(C4H4N2)(C2I2F4) (space group P-1) was studied in r2SCAN+rVV10, where its m*_DOS (electrons) equals 9.7 mₑ, its CB effective density of states at 300 K equals 7.6e+20 per cm³, its energy separation to the next conduction band equals 0.38 eV, its valence-band hole effective mass equals 1.6 mₑ, its DOS effective mass m*_DOS (holes) equals 6.0 mₑ and its effective density of states at the valence band edge at 300 K equals 3.7e+20 per cm³.